* Be2VBO6 (space group C2, #5), temperature: 300, grain: 20, mass of: B, mass: 27.0: Boltzmann equation in the hybrid HSE06, with B's mass set to 27 average lattice thermal conductivity at 300 K for a grain size of 20 nm (BTE, HSE06, atomic mass of one element changed) 7.10 W m⁻¹ K⁻¹
* antifluorite disodium oxide, temperature: 300, grain: 20, mass of: Na, mass: 6.9: Boltzmann equation in the hybrid HSE06, with Na's mass set to 6.9 average lattice thermal conductivity at 300 K for a grain size of 20 nm (BTE, HSE06, atomic mass of one element changed) 6.69 W m⁻¹ K⁻¹
* Be2SeS (space group P-4m2), temperature: 300, grain: 20, mass of: S, mass: 79.0: Boltzmann equation in the hybrid HSE06, with S's mass set to 79 average lattice thermal conductivity at 300 K for a grain size of 20 nm (BTE, HSE06, atomic mass of one element changed) 14.59 W m⁻¹ K⁻¹